Computed values

C9H6N2O3 (P21/c) by r²SCAN+rVV10 shifted to the HSE06 gap => principal index of refraction at λ = 589 nm with vibration direction 27° from c 1.72, nb(589 nm) 2.17, 589 nm refractive index along an indicatrix axis inclined at 59° to a 2.18
AgBiPtS3 (P212121) by r²SCAN shifted to the HSE06 gap + SOC => refractive index along the a axis at 589 nm 3.93, nb(589 nm) 4.21, refractive index at 589 nm for light polarized along c 4.30
CuRb₂Cl₃ (Pnma) by r²SCAN+rVV10 shifted to the HSE06 gap => refractive index along the a axis at 589 nm 1.69, nb(589 nm) 1.72, refractive index at 589 nm for light polarized along c 1.69
Cu₂GdLiF₈ (I222) by r²SCAN shifted to the HSE06 gap => refractive index along the a axis at 589 nm 1.51, nb(589 nm) 1.51, refractive index at 589 nm for light polarized along c 1.54
KNaBa2(BO3)2 (C2/m) by r²SCAN shifted to the HSE06 gap => principal index of refraction at λ = 589 nm with vibration direction 31° from c 1.69, nb(589 nm) 1.73, 589 nm refractive index along an indicatrix axis inclined at 21° to a 1.73
TcPdBr₆ (C2/m) by r²SCAN+rVV10 shifted to the HSE06 gap => 589 nm refractive index along an indicatrix axis inclined at 8° to a 2.67, n(589 nm, E nearly ⊥ ac) 2.75, index of refraction at 589 nm almost perpendicular to the ab-plane 3.12
Cr₂Sr₃O₈ (C2) by r²SCAN+U shifted to the HSE06 gap => 589 nm refractive index along an indicatrix axis inclined at 5° to a 2.14, nb(589 nm) 2.25, index of refraction at 589 nm almost perpendicular to the ab-plane 2.28
LiPaPd2As2 (P-3m1) by r²SCAN shifted to the HSE06 gap => index of refraction at 589 nm for light polarized perpendicular to the c-axis 4.46, refractive index at 589 nm for light polarized along c 5.33